Calculated properties

DFT-PBEsol run on Al2B3Zr5 (R-3m), cell parameters taken from Zr5Al2C3 finished: electronic DOS in a window of about ±0.2 eV centered on the Fermi energy = 0.809 states/eV per atom
r2SCAN-L run on Bi4Hf2Ta3 (Cm) finished: electronic DOS in a window of about ±0.2 eV centered on the Fermi energy = 0.616 states/eV per atom
WC run on Ti2FeIr2PdTl2 (P-4m2) finished: electronic DOS in a window of about ±0.2 eV centered on the Fermi energy = 0.448 states/eV per atom
BLYP run on Al3Rh5 (Cmmm), (010)-plane biaxial strain: -1% finished: electronic DOS in a window of about ±0.2 eV centered on the Fermi energy = 0.609 states/eV per atom
hybrid DFT (HSE06) run on AuPt2Sn4 (R-3m) finished: electronic DOS in a window of about ±0.2 eV centered on the Fermi energy = 0.269 states/eV per atom
DFT (LDA) run on eta-AuSn4 (Ccce), +3.6% strain applied along the [100] axis finished: electronic DOS in a window of about ±0.2 eV centered on the Fermi energy = 0.470 states/eV per atom
N12 run on AsS (C2/m) finished: electronic DOS in a window of about ±0.2 eV centered on the Fermi energy = 0.076 states/eV per atom
hybrid DFT (HSE06) run on Cu2GeTe3 (Imm2), +0.5% strain applied along the [001] axis finished: electronic DOS in a window of about ±0.2 eV centered on the Fermi energy = 0.069 states/eV per atom
DFT (LDA) run on Cl3CsHf (P6_3/mmc) (remark: doubtful) finished: electronic DOS in a window of about ±0.2 eV centered on the Fermi energy = 0.516 states/eV per atom
hybrid DFT (HSE06) run on high-temperature cubic Ni3Sn, under 16 GPa pressure finished: electronic DOS in a window of about ±0.2 eV centered on the Fermi energy = 0.396 states/eV per atom, Fermi velocity averaged over the Fermi surface = 8.180 10⁵ m/s
HSEsol run on GaPd4Pt4 (I4/mmm), cell parameters taken from Pt4Ni4Ga finished: electronic DOS in a window of about ±0.2 eV centered on the Fermi energy = 0.646 states/eV per atom
vdW-DF3-opt1 run on CMo3NRu (Imm2) (remark: doubtful: the average over energy may be far from the value at the Fermi level itself, and can even change the other way) finished: electronic DOS in a window of about ±0.2 eV centered on the Fermi energy = 0.678 states/eV per atom
DFT (r2SCAN) run on RuSn2 (P4/mmm) finished: electronic DOS in a window of about ±0.2 eV centered on the Fermi energy = 0.474 states/eV per atom, Fermi velocity averaged over the Fermi surface = 2.828 10⁵ m/s, Hill shear modulus = 53.36 GPa, polycrystalline Young's modulus (Hill) = 137.7 GPa, stiffness matrix element C11 = 196.7 GPa, stiffness matrix element C12 = 66.50 GPa
TM run on Ti4FeAu3 (P4/mmm), -1.5% biaxial strain in the (110) plane finished: electronic DOS in a window of about ±0.2 eV centered on the Fermi energy = 1.126 states/eV per atom
mTASK run on ZrSi3C2Ge2 (P-4m2) finished: electronic DOS in a window of about ±0.2 eV centered on the Fermi energy = 0.230 states/eV per atom
HISS+SOC run on Cu3Au-type Ir3Ti, under 2 GPa pressure finished: electronic DOS in a window of about ±0.2 eV centered on the Fermi energy = 0.423 states/eV per atom, Fermi velocity averaged over the Fermi surface = 5.704 10⁵ m/s, Hill shear modulus = 224.4 GPa, polycrystalline Young's modulus (Hill) = 557.1 GPa, stiffness matrix element C11 = 562.6 GPa, stiffness matrix element C12 = 256.4 GPa